Calculated properties

formula	system	functional	result
gaseous H2	-	PBE0-D3(BJ)	H-H distance 0.74 Å
TS of the protolysis SiH₂I₂(g) + N₂H₄(g) → SiHI₂NHNH₂(g) + H₂(g)	on the singlet potential energy surface	ωB97X-D3(BJ)	r_H–H (bond being formed) 1.08 Å; MBO of the forming H–H bond 0.42
TS of the protolysis AlH(CH₃)₂(g) + CH₃OH(g) → Al(CH₃O)(CH₃)₂(g) + H₂(g)	on the singlet potential energy surface	ωB97X-D3(BJ)	r_H–H (bond being formed) 1.06 Å; MBO of the forming H–H bond 0.42
transition state of the gas-phase protolysis WH2Cp2 + HI → WHCp2I + H2	on the singlet potential energy surface	ωB97X-D3(BJ)	r_H–H (bond being formed) 0.78 Å; MBO of the forming H–H bond 0.79
intermediate of the gas-phase oxidative addition Rh(C2H4)Cp + H2 → RhH2(C2H4)Cp	singlet, both breaking and forming bonds present	ωB97X-D3(BJ)	breaking H–H bond length 1.00 Å; Mayer bond order of the breaking H–H bond 0.49; Rh–H separation for the bond created by the reaction 1.62 Å; Mayer bond order for the rhodium–hydrogen bond established in the course of the reaction 0.48
oxidative addition reaction Ru(CH₂CHCH₂)₂ + H₂ → RuH₂(CH₂CHCH₂)₂ in the gas phase	-	ωB97X-D3(BJ)	interatomic distance across the former H–H bond in the product 1.72 Å; bond order (Mayer) of the cleaved hydrogen–hydrogen bond in the reaction product 0.00; r_Ru–H (new bond, product geometry) 1.54 Å; MBO(Ru–H) for the new bond in the product 0.88; partial charge on the product's ruthenium atom (Hirshfeld scheme) 0.37 e
the transition state of the gas-phase protolysis SiH(CH3)3 + HCl → SiCl(CH3)3 + H2	singlet path	ωB97X-D3(BJ)	r_H–H (bond being formed) 0.86 Å; MBO of the forming H–H bond 0.54
gas-phase transition state leading from IrCl(CO)₂ and H₂ to the oxidative-addition product IrH₂Cl(CO)₂	step 2 of the 2-step singlet mechanism	ωB97X-D3(BJ)	breaking H–H bond length 1.19 Å; Mayer bond order of the breaking H–H bond 0.29; r(Ir–H) for the shorter of the bonds formed in the reaction 1.58 Å; Mayer bond order of the shorter Ir-H bond formed in the reaction 0.71; Ir···H separation for the longer bond made in the reaction 1.64 Å; bond order from Mayer analysis of the longer Ir–H bond formed on going from reactants to products 0.63
gas-phase adduct of SiHCl₃ with (CH₃)₂NNH₂ preceding protonolysis to SiCl₃NHN(CH₃)₂ and H₂	total electron spin 0	ωB97X-D3(BJ)	internuclear distance R(H–H) of the bond created by the reaction 2.14 Å; bond order (Mayer) of the H-H bond created by the reaction 0.00
gas-phase transition state leading from Pt(CH₂CHCH₂)₂ and H₂ to the oxidative-addition product PtH₂(CH₂CHCH₂)₂	on the singlet potential energy surface	ωB97X-D3(BJ)	length of the breaking H–H bond 1.10 Å; breaking-bond H-H bond order (Mayer) 0.46; r(Pt–H) for the bond being formed 1.65 Å; Mayer bond index for the forming Pt-H bond 0.54
gas-phase abstraction Mo((CH3)3CN)2(N(CH3)2)2 + H → Mo(CH3C(CH2)(CH3)N)((CH3)3CN)(N(CH3)2)2 + H2	-	ωB97X-D3(BJ)	length of the new H-H bond in the second product 0.76 Å; bond order (Mayer) of the H-H bond created in the second product 1.00
TS(RuO₄ + H₂ → RuO₂(OH)₂, gas-phase addition)	on the singlet potential energy surface	ωB97X-D3(BJ)	length of the breaking H–H bond 0.87 Å; breaking-bond H-H bond order (Mayer) 0.70; r(H–O) for the bond being formed 1.59 Å; Mayer bond index for the forming H-O bond 0.18
gas-phase reaction CH3C(O)OH + SiH(NH2)3 → H2 + Si(NH2)3(OC(O)(CH3))	second reactant: a molecular model of a hydride on nitride; surface modeled: silicon nitride	ωB97X-D3(BJ)	H-H distance (new bond in the first product) 0.76 Å; H-H Mayer bond order (new bond in the first product) 1.00; Si-O bond length in the second product (bond formed by the reaction) 1.70 Å; BO_Mayer(Si–O) of the new bond in product 2 1.00; Hirshfeld atomic charge of Si in the second reaction product 0.50 e
transition structure for gas-phase silyl-group transfer between SiH₂Cl₂ and SiH₄ to form SiH₃SiHCl₂ and H₂	on the singlet potential energy surface	ωB97X-D3(BJ)	r_H–H (bond being formed) 1.19 Å; MBO of the forming H–H bond 0.25